Computed values

We ran GGA-PBEsol on a Mo₄W₃Nb₂(11-20) slab (P-3m1) (6.7 Å thick layer) and found that its average DOS within approximately ±0.2 eV of the Fermi level is 0.964 states/eV per atom.
When GaMn₂Cr (P4/mmm) is calculated with vdW-DF2 (remark: doubtful), the average DOS within approximately ±0.2 eV of the Fermi level is 1.284 states/eV per atom, the mean Fermi velocity ⟨v_F⟩ is 1.893 10⁵ m/s, the spin polarization P close to the Fermi level is -34.87 % and the largest on-site spin moment is 2.508 μB.
When a Ta₄HfSi₃(101) slab (I4/mcm) (6.8 Å thick layer) is calculated with HSE, the average DOS within approximately ±0.2 eV of the Fermi level is 0.364 states/eV per atom.
When La₂Ag₂SiSn (P3m1) is calculated with SG4, the average DOS within approximately ±0.2 eV of the Fermi level is 0.205 states/eV per atom.